compound & space group & system & theory & remark & result \\
\hline
Ga$_4$ScYN$_6$ & Cm & -1.6% (100) biaxial strain & DFT (LDA) & - & hole conductivity effective mass (directional harmonic mean) 1.997 mₑ \\
HfSn3S3Se5 & Pm & - & PET-OMat-S+D3(BJ) (machine-learned potential) & - & V/N 24.4 Å³/atom \\
GeSi$_3$ & C2/m & - & HSE06@PBE & - & computed E$_g$^dir 1.446 eV \\
Zn$_3$CdS$_2$Se$_2$ & P3m1 & -2.4% (0001) biaxial strain & DFT-PBE & doubtful & ε$_∞$ (isotropic average) 7.078; directionally averaged long-wavelength refractive index 2.660 \\
Sc$_2$YN$_3$ & P$\bar{3}$m1 & -0.5% (0001) biaxial strain & SevenNet-l3i5 (machine-learned potential) & - & V/N 12.5 Å³/atom \\
AlGa$_2$BP$_4$ & R3m & - & DFT-PBEsol & - & crystallographic density D$_x$ 3.470 g/cm^3; ⟨d$_{NN}$⟩ 2.206 Å; unit-cell parameter a 3.693 Å; c 36.60 Å; mean first-shell distance at the P site 2.266 Å \\
Cd2HgTe3 & I-4m2 & - & HSE06@PBE & - & computed E$_g$^dir 0.888 eV \\
Zr2TiMoSe8 & P2/m & - & SCAN & doubtful: the average over energy may be far from the value at the Fermi level itself, and can even change the other way & average DOS within approximately ±0.4 eV of the Fermi level 0.419 states/eV per atom \\